DFT results

With r2SCAN on HSE06 geometries, we obtain for Re_{Ti} in antiferrodistortive TiSrO3 (charge 0, spin 3/2, about C4h symmetry) (remark: some of the distortion may be the host's own) an integrated spin density summed over all O sites of 0.64 electrons, an integrated spin density summed over all Re sites of 1.76 electrons, an integrated spin density summed over all Sr sites of 0.03 electrons and an integrated spin density summed over all Ti sites of 0.58 electrons.

With hybrid DFT (HSE06), we obtain for Sc on Zr's site in monoclinic ZrO2 (space group P21/c) (charge 0, spin 1/2, about C1 symmetry) (remark: a lower, rearranged state exists) an integrated spin density summed over all O sites of 1.04 electrons, an integrated spin density summed over all Sc sites of -0.01 electrons and an integrated spin density summed over all Zr sites of -0.03 electrons.

Calculations on Te_{O} in α-quartz SiO2 (space group No. 154) (spin-1/2 center with charge +1 and roughly C1 symmetry) with hybrid DFT (HSE06) yield an integrated spin density summed over all O sites of 0.22 electrons, an integrated spin density summed over all Si sites of 0.01 electrons and an integrated spin density summed over all Te sites of 0.77 electrons.

Calculations on the Sb_{Sn}-Zn_{Sn} complex in tetragonal rutile SnO2 (charge state 0, total spin 1/2, point group approx. Cs) with r2SCAN on HSE06 geometries yield an integrated spin density summed over all O sites of 1.02 electrons, an integrated spin density summed over all Sb sites of 0.00 electrons, an integrated spin density summed over all Sn sites of -0.02 electrons and an integrated spin density summed over all Zn sites of 0.00 electrons.